DFT results

LaHfAgN (Cmcm) by SevenNet-l3i5 (machine-learned potential) → bulk modulus 80 GPa
Al2Ti2W (C2/m, No. 12) by HSE06 → bulk modulus 146 GPa
Pd5V (Cmmm, No. 65) by MEAM (force field) → bulk modulus 213 GPa
AuMn2RhSb2 (P-4m2, No. 115) by MACE-MPA-0 (machine-learned potential) → bulk modulus 95 GPa
AgIn2Sc (Fm-3m, No. 225) by r2SCAN → bulk modulus 70 GPa
Co2FeNi9 (P4/mmm, No. 123) by PBEsol → bulk modulus 234 GPa
Sr3Au2Zn2As4 (P-3m1) by PET-MAD-S 1.6 (machine-learned potential) → bulk modulus 57 GPa
Fe2Mn3Pd (P3m1, No. 156) by PBEsol (remark: not the ground state; doubtful) → bulk modulus 218 GPa